DFT results

Crystal, Symmetry, System, Functional, Remark, Bulk modulus K [GPa]
Al2NiRh, #225, -, PET-OMat-S (machine-learned potential), -, 171
CuSeTeV6, #174, -, SevenNet-l3i5 (machine-learned potential), doubtful: it relaxed to a cell whose proportions differ from the given one's by over 8%, 153
Ta2Nb7, C2/m, at 2 GPa, DFT-r2SCAN, -, 188
Ag2CeIn, #131, -, PET-OMat-S (machine-learned potential), -, 55
AlMnNi5, #123, -, SevenNet-l3i5 (machine-learned potential), not the ground state, 150
RbTlSc2S4, P-6m2, -, GAM, -, 47
Al2Co4FeMo, #166, -, MACE-MPA-0 (machine-learned potential), -, 229
ordered SnS0.5Se0.25Te0.25, #160, -, PET-OMat-S (machine-learned potential), -, 32
Li2LaSi2, P4/mmm, -, PET-OMAD-S (machine-learned potential), -, 43
PdPtSi2, #26, -, DFT-HSE06, -, 181
AgCuRb2Te2, #187, keeping the K2AgCuTe2 lattice, DFT-r2SCAN, -, 38
Ce2Co2SnGeH2, P4mm, -, SevenNet-l3i5 (machine-learned potential), -, 83
LaSnTe3, P-31m, -, MACE-MPA-0+D3(BJ) (machine-learned potential), -, 26
SrTiF6, R-3m, -, DFT (LDA), -, 95
ordered ZnS0.625Se0.25Te0.125, #156, -, Stillinger-Weber (force field), -, 96
HgMg4O5, I4/mmm, -, MACE-MPA-0 (machine-learned potential), -, 117
ZnSbP, P3m1, -, DFT-PBEsol, -, 75
CrCu2Na2Te4, #12, -, PET-OMat-S (machine-learned potential), -, 32
Cs2H6Si, #225, -, DFT-HSE06, -, 16
AlFe14Pb, #65, keeping the Fe14AlGe lattice, DFT-PBEsol, -, 223
PdPt3Sn2Y2, #156, keeping the Y2Pt3PdGa2 lattice, DFT-PBEsol, -, 198
YScTl2Te4, P2/m, -, DFT-r2SCAN, -, 35
ordered In0.5Ga0.5S, #156, keeping the InGaSe2 lattice, rev-vdW-DF2, -, 11
CaLi, #221, -, DFT (LDA), -, 18